crystal & space group & system & theory & remark & result \\
\hline
Zn₂MoO₄ & C2/c & +2.4% strain along the [010] axis, no transverse cell relaxation & r2SCAN & - & hole conductivity effective mass (directional harmonic mean) 0.389 m₀; strain energy 1.951 meV atom⁻¹; applied uniaxial stress (σ > 0 for tension) 2.280 GPa \\
zircon-type yttrium orthovanadate & - & +2% biaxial (100) strain at constant perpendicular cell length & SCAN & - & hole conductivity effective mass (directional harmonic mean) 4.327 m₀ \\
scheelite-type barium molybdate & - & +3% strain along the [100] axis, no transverse cell relaxation & PBEsol & - & hole conductivity effective mass (directional harmonic mean) 3.137 m₀; strain energy 3.686 meV atom⁻¹; applied uniaxial stress (σ > 0 for tension) 2.714 GPa \\
ZnCdTe₂ & P4̄m2 & [110] axis strained uniaxially by -3% & PBEsol & - & hole conductivity effective mass (directional harmonic mean) 0.155 m₀; strain energy 2.773 meV atom⁻¹; applied uniaxial stress (σ > 0 for tension) -0.885 GPa \\
SbRhF₆ & R3̄ & - & PBEsol & - & hole conductivity effective mass (directional harmonic mean) 3.706 m₀ \\
C₆H₁₀Cl₄N₄Pt & P1̄ & at 1.5 GPa & HISS & doubtful & hole conductivity effective mass (directional harmonic mean) 3.498 m₀ \\
BiS₂ (bismuth disulfide) & C2/m & - & r2SCAN+D3(BJ) & doubtful & hole conductivity effective mass (directional harmonic mean) 0.403 m₀ \\
Ba₄Zn₂PNAs₂ & Pm & (001)-plane biaxial strain: -0.5% & r2SCAN & doubtful & hole conductivity effective mass (directional harmonic mean) 0.323 m₀ \\
Cs₄MgCdSn₂ & Cm & - & PBEsol & doubtful: the gap is so narrow that the bands may be inverted & hole conductivity effective mass (directional harmonic mean) 0.603 m₀ \\
NaAg₃HfS₄ & Ima2 & - & MS0 & - & hole conductivity effective mass (directional harmonic mean) 1.443 m₀ \\
chalcopyrite CuBSe₂ & - & at 3 GPa & MS-PBEl & - & hole conductivity effective mass (directional harmonic mean) 0.433 m₀ \\
NaCdCl₃ & R3̄ & cell parameters taken from NaCdBr₃ & PBEsol & doubtful & hole conductivity effective mass (directional harmonic mean) 2.708 m₀ \\
AgIrS₂ & P3̄m1 & - & WC & doubtful: the gap is so narrow that the bands may be inverted & hole conductivity effective mass (directional harmonic mean) 0.365 m₀ \\
SeO₂ (selenium dioxide) & P2₁2₁2₁ & at 2 GPa & HSE06+D3 & doubtful & hole conductivity effective mass (directional harmonic mean) 4.607 m₀ \\
NaHSe (sodium hydrogen selenide) & P2₁/m & [001]–[010] shear strain: +1.5% & GLLB-SC & - & hole conductivity effective mass (directional harmonic mean) 0.897 m₀ \\
SnTeSe4 & C2/m & - & r2SCAN+D3(BJ) & - & hole conductivity effective mass (directional harmonic mean) 0.421 m₀; Voigt–Reuss–Hill shear modulus 17.31 GPa; modulus of elasticity (Hill average) 43.73 GPa; Poisson's ratio (Voigt–Reuss–Hill average) 0.263 \\